Q: What does TPSS give for a neutral Li vacancy in Li2ZrF6 (P-31m) (27-atom cell)?
A: The theoretical largest Eg near the Fermi energy is 6.961 eV and the theoretical HOMO-LUMO energy gap ΔEHL is 0.000 eV.

Task: estimate the PBE+D3(BJ) result for In2Te3 (R-3m, #166).
Answer: cell parameter a 4.272 angstrom, lattice parameter c 28.19 angstrom, D_calc 6.848 g cm⁻³, mean distance to the closest neighbouring atom 2.942 angstrom and average spacing between neighboring layers 9.396 angstrom
In experiments on it, a = 4.27, c = 29.65 Å (tetradymite type, high-pressure phase). In experiments on In2Te3 (F-43m), the density is 5.8 g/cm³.

Q: What does PET-OMat-S (machine-learned potential) give for Ir3Pd (Pm-3m, #221)?
A: The modulus of rigidity (Hill average) is 125.9 GPa, the Young's modulus E in the Hill approximation is 329.3 GPa, the highest phonon frequency at q = 0 for the cell used in the calculation is 201.3 1/cm, the mixing energy relative to Pd and Ir in the Fm-3m structure is 173.4 meV atom⁻¹, the Voigt-Reuss-Hill Poisson ratio ν_VRH is 0.308 and the polycrystalline longitudinal elastic wave velocity vl is 4.848 km/s.

Task: estimate the RPBE result for the (100) face of WMo3N2 (Imm2, #44) (t_film = 8.4 Å) (remark: doubtful).
Answer: D(E) averaged from about 0.2 eV below to about 0.2 eV above EF 0.567 states/eV per atom

Task: estimate the PBE+D3(BJ) result for substitutional titanium on the vanadium site in SbVS4 (P-6m2, #187) (1 out of 4).
Answer: cell parameter a 3.376 angstrom, lattice parameter c 11.80 angstrom, average bond length at the dopant site (6 nearest neighbors) 2.458 angstrom and ΔV_atom/V_atom 0.892 %

Task: estimate the PBE result for neutral antisite silicon on the germanium sublattice in Pt3NiGeSi3 (Pm, #6) (32 atoms per supercell, pure elements as reference).
Answer: E_form -0.48 eV

Q: What does PBE give for GaAlSb2 (R3m)?
A: The cell parameter a is 4.399 angstrom, the lattice parameter c is 21.54 angstrom, the D_calc is 4.696 g cm⁻³, the mean distance to the closest neighbouring atom is 2.692 angstrom and the shortest nearest-neighbor distance is 2.692 angstrom.

Task: estimate the r2SCAN+rVV10 result for CaMgCo4O8 (Amm2, #38) (remark: doubtful: the cell and its end members may not have kept one structure).
Answer: mixing energy relative to CaCo2O4 and MgCo2O4 in the Cmcm structure 6.286 meV atom⁻¹

Q: What does r2SCAN give for the (100) face of C54 TiGe2 (t_film = 3.7 Å)?
A: The D(E) averaged from about 0.2 eV below to about 0.2 eV above EF is 0.656 states/eV per atom.

Q: What does RPBE give for the (11-20) surface of HfMoC (P3m1) (6.3 Å film)?
A: The D(E) averaged from about 0.2 eV below to about 0.2 eV above EF is 0.708 states/eV per atom.

Task: estimate the rVV10 result for a neutral selenium monovacancy (site 3 of 3) in SnGe3SSe3 (Pm, #6) (32-atom supercell).
Answer: average outward displacement of the defect's nearest neighbors -0.420 angstrom and largest displacement of a host atom 0.517 angstrom

Task: estimate the LDA result for Sn4SiGe3O16 (Pmm2, #25) (remark: doubtful: it includes the strain energy of another functional's geometry).
Answer: enthalpy of formation -2.00 eV per atom

Task: estimate the LDA result for MoRu2Al (Fm-3m).
Answer: D(E) averaged from about 0.4 eV below to about 0.4 eV above EF 0.760 states/eV per atom

Q: What does PBE give for the (11-20) face of Al2O3 (R3m, #160) (t_film = 9.1 Å)?
A: The mean distance to the closest neighbouring atom is 1.813 angstrom, the z_max − z_min of the slab's atomic positions is 8.737 angstrom and the shortest nearest-neighbor distance is 1.711 angstrom.

Task: estimate the PBEsol result for a thin (110)-oriented layer of TiFeSb (thickness ~8 Å, Zn replacing the outermost Ti atoms).
Answer: mean distance to the closest neighbouring atom 2.398 angstrom, z_max − z_min of the atomic positions 6.338 angstrom and substituent–host nearest-neighbor distance in the film 2.398 angstrom

Q: What does vdW-DF-cx give for WMo (Cmmm, #65) (remark: doubtful: it includes the strain energy of another functional's geometry)?
A: The enthalpy of formation is 0.00 eV per atom.